We ran B2GP-PLYP-D3(BJ)//ωB97X-D3(BJ) on the gas-phase electron-impact dissociative ionization e + MoHCl4 → MoCl4⁺ + H + 2e (remark: not checked against measurements) and found that its thermochemical threshold energy at 0 K is 9.90 eV.
We ran ωB97M-V//ωB97X-D3(BJ) on the gas-phase ion-pair formation e⁻ + PHCl2 → PCl2⁺ + H⁻ + e⁻ (remark: not checked against measurements) and found that its thermochemical threshold energy at 0 K is 10.80 eV.
We ran PBE0-D3(BJ)//ωB97X-D3(BJ) on the gas-phase dissociative ionization e⁻ + Mn(OH)2 → Mn(OH) + OH⁺ + 2 e⁻ (remark: not checked against measurements) and found that its thermochemical threshold energy at 0 K is 17.20 eV.
We ran r²SCAN-D4//ωB97X-D3(BJ) on the F⁻ + CoH⁺ ion-pair channel of gas-phase CoHF under electron impact (remark: not checked against measurements) and found that its thermochemical threshold energy at 0 K is 9.83 eV.
When the gas-phase ion-pair formation e⁻ + AlMe(NH2)2 → AlMe(NH2)⁺ + NH2⁻ + e⁻ is calculated with PBE0-D3(BJ)//ωB97X-D3(BJ) (remark: not checked against measurements), the thermochemical threshold energy at 0 K is 10.32 eV.
When the gas-phase dissociative ionization e⁻ + SiMe(OEt) → Si(OEt) + CH3⁺ + 2 e⁻ is calculated with ωB97M-V//ωB97X-D3(BJ) (remark: not checked against measurements), the thermochemical threshold energy at 0 K is 12.95 eV.
When the gas-phase dissociative ionization e⁻ + HfCp2Br2 → HfCpBr2⁺ + Cp + 2 e⁻ is calculated with B2GP-PLYP-D3(BJ)//ωB97X-D3(BJ) (remark: not checked against measurements), the thermochemical threshold energy at 0 K is 10.85 eV.
When the gas-phase dissociative ionization e⁻ + BH2(NCO) → BH(NCO)⁺ + H + 2 e⁻ is calculated with PBE0-D3(BJ)//ωB97X-D3(BJ) (remark: not checked against measurements), the thermochemical threshold energy at 0 K is 11.28 eV.
We ran r²SCAN-D4//ωB97X-D3(BJ) on the process e⁻ + B(SiH3)Cl2 → BCl2 + SiH3⁻ (dissociative attachment, gas phase) (remark: not checked against measurements) and found that its thermochemical threshold energy at 0 K is 2.08 eV.
When the gas-phase reaction e + GeClBr3 → GeBr3 + Cl⁺ + 2e is calculated with CCSD(T)//ωB97X-D3(BJ) (remark: not checked against measurements), the thermochemical threshold energy at 0 K is 16.59 eV.
We ran B2GP-PLYP-D3(BJ)//ωB97X-D3(BJ) on the gas-phase dissociative electron attachment e⁻ + Ru(allyl)I → RuI + allyl⁻ (remark: not checked against measurements) and found that its thermochemical threshold energy at 0 K is 2.81 eV.
We ran r²SCAN-D4//ωB97X-D3(BJ) on the Cu⁺ + NH2 + 2e⁻ product channel in the electron ionization of gas-phase Cu(NH2) (remark: not checked against measurements) and found that its thermochemical threshold energy at 0 K is 10.85 eV.